Simulation summary

Compound  Symmetry  Case  Theory  Remark  Result
CdBiO2Cl  P21/m  -0.5% uniaxial strain along [001]  PBE+D3  doubtful  hole mass (harmonic mean over directions) 1.441 m_e
GeSi2O6  C2, no. 5  -  rigid-ion Morse (force field)  -  volume 13.7 Å³ per atom
RuCo4Ni2  Cm, no. 8  -  PET-OMat-S (machine-learned potential)  -  volume 11.3 Å³ per atom
Ba2SnO4  I4/mmm  -  GGA-PBE  -  static dielectric constant 19.8